Calculated properties

the reaction Al(CH3)3Cl* + RhCl2* → Al(CH3)2Cl* + Rh(CH3)Cl2* on Rh(111) was studied in r2SCAN+rVV10//rev-vdW-DF2 (remark: this method puts whole depositions too far uphill; a pose with a barely broken bond is lower; the slab's lower magnetic state isn't used), where its energy of reaction with all species adsorbed separately equals -1.32 eV.

the reaction SiH2OCH(CH3)2* → SiHOCH(CH3)2* + H* on Si-terminated C49-TiSi2(021) (axes a < c < b) was studied in optB88-vdW//rev-vdW-DF2 (remark: not checked against measurements; the surface itself rearranges), where its energy of reaction with all species adsorbed separately equals -0.05 eV.

Within r2SCAN+rVV10//rev-vdW-DF2, the reaction SiOCH(CH2N(CH3)2)(CH3)* → dmap* + Si* on Ni/Si-terminated NiSi(111) precovered with 7.8 O per nm² (1.16 nm² cell, dmap: 1-dimethylamino-2-propoxide) (remark: not checked against measurements; the surface itself rearranges; the layer rearranges into a lower form than its reference; the layer has a lower arrangement that the search missed; the search may have missed a lower arrangement of the layer) is found to have an energy of reaction with all species adsorbed separately of -0.42 eV.

Within rev-vdW-DF2, SiCl2OC(CH3)(CHC(CH3)(O))* → acac* + SiCl2* on the Si-terminated CoSi2(111) surface (acac: acetylacetonate) (remark: not checked against measurements) is found to have an energy of reaction with all species adsorbed separately of 0.54 eV.